PBEsol run on In₃SnBi (110) surface (space group C2/m), 8.3 Å thick film finished: density of states within about 0.2 eV of the Fermi energy = 0.408 states/eV per atom
r2SCAN run on Sc₃Hf₂Sb₃ (space group P6₃/mcm), substitutional indium impurity at the antimony site, 1 of 12 replaced finished: cell length a = 8.458 Å, c-axis lattice parameter = 5.807 Å, ⟨d_NN⟩ (dopant site, 11-fold coordination) = 3.087 Å, relative change in mean atomic volume = 0.104 %